Calculated properties

| Compound | Symmetry | Case | Functional | Remark | Result |
|---|---|---|---|---|---|
| H2(ads) → 2 H(ads) on Mo(110) covered with 4.5 N(CH3)2 nm⁻² | - | 1.12 nm² cell | harmonic transition-state theory on optB88-vdW//rev-vdW-DF2 | the same calculation in rev-vdW-DF2 missed its lab check on clean surfaces' barriers; it may split as it lands; the layer rearranges into a higher form than its reference, and a lower one may exist; no saddle, as the path falls straight to the products | log10 of the forward rate constant in s⁻¹ (200 °C) 9.8; log10 of the forward rate constant in s⁻¹ (300 °C) 9.8; log10 of the forward rate constant in s⁻¹ (400 °C) 9.8 |
| the gas-phase dissociation MnBr(CO)4 → MnBr(CO)3 + CO | - | - | PBE0-D3(BJ)//ωB97X-D3(BJ) | not checked against measurements | bond dissociation energy at 0 K 1.15 eV |
| amorphous ternary oxide containing indium and zinc in a mole ratio of 1 to 3 | - | In atom (bonded to 5 O at 2.07 to 2.17 Å), defect-free, quenched sample 2 | HSE06 on r²SCAN geometries | such values missed their lab check, which had only other elements; a learned potential made the glass | quadrupole coupling C_Q of ¹¹⁵In -150 MHz |
| dried amorphous SiO2, with strained, exposed Si and 1.4 free OH per nm² | - | inhibitor layer of butanethiol (bound by BuSH → C4H9S* + H*, opening a bond of the surface), 1.45 nm² cell | ωB97M-V//r²SCAN+rVV10 | r2SCAN+rVV10 missed its lab check on layers' densities and losses; one more molecule would fit; one patch of a glass that a learned potential made; sensitive to the site; the slab has a lower form | saturation coverage (until sites run out or further molecules gain over 1.3 eV less than the first) 0.7 molecules per nm² |
| Sc-substituted AlN in the layered hexagonal phase, kept flat, with Sc at 37.5% cation-site occupancy | - | stress-free, one quasi-random Al30Sc18N48 cell | HSE06 on r²SCAN+rVV10 geometries | not checked against measurements | energy relative to the wurtzite phase 54.7 meV per formula unit |
| Si | - | interstitial Ti (Ti_i), charge +2, spin 1, about C3v symmetry, nucleus: Ti with 10 Si at 2.48 to 2.81 Å, part of the defect and with the most spin | r²SCAN on HSE06 geometries | transition-metal guests' couplings missed their lab check; the orbital term is left out, and may be large; in a test radical the isotropic part was over 25% off the all-electron value | axial ⁴⁷Ti hyperfine coupling b (A∥ = a + 2b) 1.57 MHz |
| ZnGaInO4 | P2/m, No. 10 | interstitial Pt (Pt_i), with its cations ordered, in the lowest form on its migration path | r2SCAN meta-GGA | a rival form or path lies close; not checked against measurements | relaxation volume (charge +2, Fermi level at the valence band top) 25.2 Å³; relaxation volume (charge +2, Fermi level at the conduction band bottom) 31.6 Å³ |
| gas-phase reaction Zr(NMe2)4 + NH3 → Zr(NH2)(NMe2)3 + HNMe2 | - | - | ωB97M(2)//PBE0-D3(BJ) | not checked against measurements | reaction enthalpy at 298 K 7.9 kJ/mol |
| HfO2(-111) (monoclinic, fluorinated surface, 18.3 F/nm²) | - | ligand transfer F* + GaCl3 → Cl* + GaFCl2, which hands Cl to a top Hf atom (originally bonded to 5 F and 3 O), 1.31 nm² cell | rev-vdW-DF2//r²SCAN+rVV10 | not checked against measurements; other bonds change too; the starting site has a lower form; the surface is metastable, as it has a lower form | reaction energy (from the separated reactants to the separated products) 0.75 eV; reaction energy (from the separated reactants to the adsorbed products, before desorption) -0.18 eV; desorption energy of the gaseous product 0.93 eV |
| PH3⁺ + InH3 + 2e⁻ fragmentation channel of gas-phase InH3(PH3) under electron impact | - | - | r²SCAN-D4//ωB97X-D3(BJ) | not checked against measurements | thermochemical threshold energy at 0 K 10.12 eV |
| heavily Al-doped 4H-SiC (P6_3mc) with 2.08% substitution on the C sublattice (1.0×10²¹ cm⁻³) | - | periodic array of neutral dopants, site beside 4 Si (hexagonal), at the undoped r2SCAN lattice, site symmetry 3m, no spin-orbit coupling | HSE06 on r²SCAN geometries | not checked against measurements; another form is close in energy, and other methods may prefer it; the valence band edge is ill-defined | shift on doping of the lowest level into which the valence band edge splits (majority spin) -0.211 eV; spectral weight of the lowest level into which the valence band edge splits (majority spin) 71 %; shift on doping of the second-lowest level into which the valence band edge splits (majority spin) 0.940 eV; spectral weight of the second-lowest level into which the valence band edge splits (majority spin) 22 % |
| amorphous In-Ga-Zn oxide (In:Ga:Zn = 1:3:2) | - | O atom (bonded to 1 In, 1 Ga and 1 Zn; 3.24 Å from the defect) at an O vacancy holding one H (charge +1; as H on metal; the missing O was bonded to 1 In and 2 Ga; nearest metals Ga at 1.8 Å, In at 2.1 Å, Ga at 2.8 Å, Ga at 3.2 Å and Ga at 3.2 Å) | r2SCAN meta-GGA | not checked against measurements; a learned potential made the glass; without the cell's charged background, about 0.2 eV higher per unit of positive charge; with the core hole its sign may differ | initial-state O 1s binding-energy shift (relative to its element's mean in the defect-free film) 0.01 eV; initial-state O 1s binding-energy shift (relative to the same atom without the defect) 0.00 eV |
| TiN(100) (clean surface) | - | tetrakis(dimethylamido)zirconium adsorbed on a full inhibitor layer of butanethiol (bound by BuSH → C4H9S* + ½ H2; 5.6 per nm²), 1.78 nm² cell | rev-vdW-DF2//r²SCAN+rVV10 | not checked against measurements; the reference layer relaxed to a lower form | molecular adsorption energy (negative if bound) -0.49 eV |
| RhHg2 | P4/mmm | r2SCAN structure | HSE06 + Boltzmann transport with a constant mean free path | not checked against measurements | transverse orbital magnetoresistance Δρ/ρ (averaged over three axes, with field times mean free path at 100 T nm) 0.84 %; transverse orbital magnetoresistance Δρ/ρ (averaged over three axes, with field times mean free path at 1000 T nm) 23 %; longitudinal orbital magnetoresistance Δρ/ρ (averaged over three axes, with field times mean free path at 100 T nm) 0.25 %; longitudinal orbital magnetoresistance Δρ/ρ (averaged over three axes, with field times mean free path at 1000 T nm) 7.8 % |
| gas-phase electron-impact dissociative ionization e + GeFCl2 → GeCl2⁺ + F + 2e | - | - | CCSD(T)//ωB97X-D3(BJ) | not checked against measurements | thermochemical threshold energy at 0 K 13.33 eV |
| antipolar orthorhombic (Pbca) Hf0.5Zr0.5O2 doped with 6.25 cat.% Al, charge-compensated by oxygen vacancies on 1.56% of the O sites | - | clamped to the polar phase's (001) plane at +3% biaxial strain, in its own lowest orientation, one quasi-random Hf15Zr15Al2O63 cell | r²SCAN+rVV10 | - | effective coordination number of Al 4.7; mean bond length of Al 1.920 Å; effective coordination number of Hf 6.8; mean bond length of Hf 2.152 Å; effective coordination number of Zr 6.5; mean bond length of Zr 2.159 Å |
| beta-Ga2O3 | - | interstitial F (F_i), charge -1, no free-carrier scattering, 1e20 defects/cm³ | HSE06 (partly with r²SCAN force constants) + T-matrix and Boltzmann transport | the same calculation in r2SCAN missed its lab check on dopants that give free carriers; the defect's scattering is probably a little low | mean phonon-defect scattering rate from the force-constant change alone (1.5 THz) 1.4 ns⁻¹; mean phonon-defect scattering rate from the force-constant change alone (2 THz) 7.8 ns⁻¹; mean phonon-defect scattering rate from the force-constant change alone (3 THz) 30 ns⁻¹; mean phonon-defect scattering rate from the force-constant change alone (4 THz) 88 ns⁻¹; mean phonon-defect scattering rate from the force-constant change alone (6 THz) 77 ns⁻¹ |
| HF2⁻ attack on Si(GeH3)2(SiH3)–H (molecular model of SiGe) in water with rupture of the Si–H bond | - | 3 further explicit waters, etchant at 1 mol/L, associative path | PBE0-D3(BJ)/SMD//B3LYP-D4 | this method missed its lab check; the change with temperature is unreliable | log10 of the Eyring rate per bond in s⁻¹ (80 °C, 1 mol/L of etchant) -2.1 |
| reaction Ru(C6H6)(chd)* → Ru(cyclo[CCHCHCHCHCH])(chd)* + H* on Al-terminated RuAl(100) | - | chd: 1,3-cyclohexadiene | harmonic transition-state theory on RPBE//rev-vdW-DF2 | the barrier may be too low, as DFT didn't follow the whole path | log10 of the backward rate constant in s⁻¹ (300 °C, per site at unit coverages) -8.8; log10 of the reaction probability per collision from the gas (300 °C) -16.6 |
| O_i in a-In-Ga-Zn-O (In:Ga:Zn = 1:4:1) | - | at a site where it rests at charge 0 as a peroxide ion, with O bonded to Ga at 1.96 Å, In at 2.28 Å, and O bonded to Ga at 1.97 Å, Ga at 2.11 Å, Fermi level at the conduction band minimum, against ½O2 | HISS | a learned potential made the glass; not checked against measurements, and a related check on crystals missed; one site in one model | formation energy (charge 0) 0.70 eV; formation energy (charge -2) -2.23 eV |
| O_i in a-In-Ga-Zn-O (In:Ga:Zn = 10:1:1) | - | at a site where it rests at charge 0 as a peroxide ion, with O bonded to In at 2.23 Å, In at 2.25 Å, and O bonded to Zn at 1.97 Å, In at 2.26 Å, In at 2.41 Å | r2SCAN meta-GGA | a learned potential made the glass; not checked against measurements, and a related check on crystals missed; a single hole may be bound too weakly; one site in one model | effective correlation energy U -0.06 eV |
| TiSi2 | Fddd | Pd migration by the vacancy mechanism, on Si's site, paired with a vacancy of Si, axes a < b < c | r2SCAN meta-GGA | not checked against measurements; an upper bound; activation energies built on it missed their lab check | migration barrier (within the (001) plane) 1.14 eV; upper bound on the migration barrier (in all three dimensions) 1.17 eV; top of the highest hop in which the guest moves (above the lowest guest-vacancy pair) 0.98 eV |
| Ge (Fd-3m) with Te on 1.56% of the Ge sites (6.8×10²⁰ cm⁻³) | - | periodic array of neutral dopants, at the undoped r2SCAN lattice, no spin-orbit coupling, conduction band edge taken at L | TASK on r²SCAN geometries | the same calculation in HSE06 missed its lab check; the band edge that is followed isn't the host's outermost in this method | theoretical change in the band gap on doping (between the host-like band edges) -0.025 eV |
| layered hexagonal phase of AlN containing calcium at 4.17% and tantalum at 2.08% of the cation sites, constrained to stay flat | - | stress-free, one quasi-random Al45Ca2TaN48 cell | DFT (PBEsol) | not checked against measurements | lattice constant a 3.337 Å; lattice constant c 4.187 Å |
| an isolated pair of neutral Cd and Hf atoms | - | lowest electronic state found, head-on collision, by centre-of-mass energy | scalar-relativistic ωB97M-V | not checked against measurements; lacks spin-orbit coupling, which matters here | distance of closest approach (at 1 eV) 2.366 Å; distance of closest approach (at 3 eV) 2.130 Å; distance of closest approach (at 10 eV) 1.820 Å; distance of closest approach (at 30 eV) 1.516 Å; distance of closest approach (at 100 eV) 1.213 Å |
| oxidative addition reaction PtCl2(CO) + HCl → PtHCl3(CO) in the gas phase | - | - | ωB97X-D3(BJ) | - | activation entropy at 298 K and 1 bar (from separated reactants, singlet path) -140.8 J/(mol K); zero-point contribution to the activation enthalpy (from separated reactants, singlet path) 3.1 kJ/mol |
| aqueous [Pt(H2O)4]²⁺ ion | - | square planar, singlet | B3LYP-D4/C-PCM with no outer waters | - | O-H bond length of the most positive H 0.976 Å; zero-point energy 272.6 kJ/mol; harmonic wavenumber of the symmetric stretch of the bonds to Pt 499 cm-1; coordination number of Pt 4 |
| alpha-Al2O3 | R-3c | F on O's site next to interstitial H, charge -1, spin 1/2, about C1 symmetry, nucleus: O with 4 Al at 1.79 to 2.06 Å, 1.88 Å from the atom with the most spin | PBEsol on HSE06 geometries | this charge is never the stable one | isotropic ¹⁷O hyperfine coupling a -190 MHz; axial ¹⁷O hyperfine coupling b (A∥ = a + 2b) -10.7 MHz; quadrupole coupling eQVzz/h of ¹⁷O 1.76 MHz; net spin on the atom (in its Voronoi cell) 0.091 electrons |
| He + Ca system (two neutral atoms in free space) | - | lowest electronic state found, relative to the separate atoms | scalar-relativistic Hartree-Fock | not checked against measurements | interaction energy (0.25 Å apart) 684.4 eV; interaction energy (0.3 Å apart) 475.3 eV; interaction energy (0.35 Å apart) 337.4 eV; interaction energy (0.4 Å apart) 244.2 eV; interaction energy (0.45 Å apart) 180.4 eV; interaction energy (0.5 Å apart) 136.1 eV |
| indium and tantalum co-doped Hf0.5Zr0.5O2, monoclinic P21/c polymorph, 12.5% and 12.5% of cation sites respectively | - | stress-free, one quasi-random Hf12Zr12In4Ta4O64 cell | r²SCAN+rVV10 | not checked against measurements | Hill bulk modulus 166 GPa; Hill shear modulus 91 GPa |
| ionizing collision of an electron with a free TaI molecule yielding Ta + I⁺ + 2e | - | - | CCSD(T)//ωB97X-D3(BJ) | not checked against measurements; includes a large, rough spin-orbit shift; a ground state's spin is unsure; an atom's spin-orbit lowering may be too small | thermochemical threshold energy at 0 K 12.54 eV |
| tetragonal HfO2:Y,Nb (P42/nmc, 6.25% Y and 6.25% Nb relative to all cations) | - | clamped to the polar phase's (001) plane at 0% biaxial strain, in its own lowest orientation, one quasi-random Hf28Y2Nb2O64 cell | r²SCAN+rVV10 | the tetragonal cell is distorted, and is tetragonal only on average | mean Bader charge of Y 2.26 e; mean Bader charge of Hf 2.74 e; mean Bader charge of Nb 2.84 e; mean Bader charge of O -1.36 e |